{"formula": "As4SOSe4", "sg": "Cm", "xc": "HSE06+D3(BJ)", "ΔE_f [eV/atom]": -0.21}
{"formula": "Ti-Pd-Cd compound Ti₆PdCd", "sg": "Pm-3", "xc": "PET-MAD-S 1.6 (machine-learned potential)", "ΔE_f [eV/atom]": -0.17}
{"formula": "strontium gallium nitride SrGaN", "sg": "P4/nmm", "xc": "vdW-DF3-opt2", "ΔE_f [eV/atom]": -0.77}
{"formula": "Ti6LiZn2Sn3", "sg": "C2/m", "xc": "PET-OMat-S (machine-learned potential)", "ΔE_f [eV/atom]": -0.26}
{"formula": "In-Sn compound In₇Sn₂", "sg": "P-31m", "xc": "OFR2", "ΔE_f [eV/atom]": 0.03}
{"formula": "ZrPtAg", "sg": "I4mm", "xc": "OFR2", "ΔE_f [eV/atom]": -0.68}
{"formula": "hafnium molybdenum carbide Hf₂Mo₂C₃", "sg": "I4/mmm", "xc": "RPA@r2SCAN", "ΔE_f [eV/atom]": -0.51}
{"formula": "Pt2Cu3", "sg": "C2/m", "xc": "MACE-MPA-0 (machine-learned potential)", "ΔE_f [eV/atom]": -0.12}